Calculated properties

Q: What does r²SCAN+rVV10 give for Li3CuO3 (P42/mnm)?
A: The average volume per atom is 9.4 Å3/atom.

Task: estimate the r²SCAN result for a (001)-oriented surface of Cs2ZnSi4 (Fddd).
Answer: ionisation energy 3.33 eV

Task: estimate the r²SCAN+rVV10 result for LaBiGeO6 (P312).
Answer: modulus of elasticity in shear 56 GPa and Young's modulus of elasticity 148 GPa

Q: What does the study of a defect (r²SCAN, against HSE06's band edges) give for interstitial H (H_i) in sulvanite copper tantalum telluride?
A: The E_form (mid-gap Fermi level, growth conditions favoring the defect) is 1.82 eV.

Q: What does r²SCAN give for Mo3Sb (P4/nmm)?
A: The average volume per atom is 18.5 Å3/atom.

Q: What does r²SCAN give for AgIrO2 (R-3m)?
A: The average volume per atom is 13.3 Å3/atom.

Task: estimate the r²SCAN result for Y2Be2SiO7 (P21).
Answer: mass per unit volume 4.38 g/cm^3
Experimentally, Y2Be2SiO7 (P-421m) has a density of 4.28 g/cm³.

Task: estimate the r²SCAN result for a (0001)-oriented surface of Zr3N2Cl2 (P63/mmc).
Answer: surface energy per unit area 0.01 J/m²

Q: What does r²SCAN give for NiPt3Al4 (R3)?
A: The average volume per atom is 14.0 Å3/atom.

Q: What does HSE give for Ba3AlO3NH2 (Cmce)?
A: The calculated smallest direct gap is 4.45 eV.

Task: estimate the r²SCAN result for Pd9Au2Hg2InSb2 (Cmmm).
Answer: mass per unit volume 12.29 g/cm^3, cohesive energy (E_coh) 3.60 eV/atom and DOS(E_F) 0.24 per eV per atom

Task: estimate the r²SCAN result for HfCu2Si2 (I4/mmm).
Answer: average volume per atom 14.0 Å3/atom

Task: estimate the r²SCAN result for Sc2Hf2N3 (R-3m).
Answer: formation energy per atom -1.83 eV/atom

Q: What does r²SCAN give for YAlSb (P4/nmm)?
A: The modulus of elasticity in shear is 25 GPa and the Young's modulus of elasticity is 65 GPa.

Q: What does r²SCAN give for GaAlP2 (Pna21)?
A: The magnetic moment is 0.00 μB/atom.

Q: What does r²SCAN give for Li3Au28Zn18In7 (R3)?
A: The formation energy per atom is -0.25 eV/atom.

Q: What does HSE give for Li5TiP3 (Imm2)?
A: The calculated energy band gap is 1.85 eV.

Task: estimate the HSE result for Li2MgAl4Te8 (P-4).
Answer: calculated smallest direct gap 2.74 eV and bandgap calculated with spin–orbit coupling (SOC) 2.48 eV

Task: estimate the a fit to the RPA's screening (on r²SCAN's bands) result for NaSr6O6F (R-3).
Answer: screening wavenumber 1.36 Å⁻¹

Q: What does r²SCAN+D4 give for zinc thioaluminate (P-3m1)?
A: The K_0 is 42 GPa.

Q: What does r²SCAN give for a (20-21)-oriented surface of ZrGa2 (P63/mmc)?
A: The surface energy per unit area is 1.42 J/m².

Task: estimate the r²SCAN result for a (40-1)-oriented surface of Be3Al2C3 (Cm).
Answer: surface energy per unit area 1.36 J/m²

Q: What does r²SCAN give for Sc2AgZn (Fm-3m)?
A: The average volume per atom is 19.3 Å3/atom.

Q: What does r²SCAN give for the (100) surface of Ta2NbW5Os (C2/m)?
A: The surface energy per unit area is 3.21 J/m².